Simulation summary

When tetragonal PuCl<sub>4</sub>F [I4/m] is calculated with r2SCAN+rVV10, the electron DOS mass m<sub>de</sub> is 33 m0, the effective density of states for electrons at T = 300 K is 4.7e+21 per cm³, the energy distance to the next-lowest conduction band with the same spin orientation is 0.19 eV, the hole effective mass is 6.6 m0, the density of states effective mass of holes is 11 m0 and the effective DOS N<sub>v</sub> (T = 300 K) is 9e+20 per cm³.